DFT results

PtKRbC2 in P3m1 / r2SCAN / electron density of states mass: 0.95 m_e / effective density of conduction states at 300 K: 2.3e+19 per cm³ / distance to the next conduction band: 0.97 eV / hole mass: 0.48 m_e / hole density of states mass: 9.7 m_e / effective density of valence states at 300 K: 7.6e+20 per cm³
Sr3Al2Se6O18 in R-3c / r2SCAN / electron density of states mass: 1.6 m_e / effective density of conduction states at 300 K: 5.2e+19 per cm³ / distance to the next conduction band: 0.01 eV / hole mass: 12 m_e / hole density of states mass: 14 m_e / effective density of valence states at 300 K: 1.3e+21 per cm³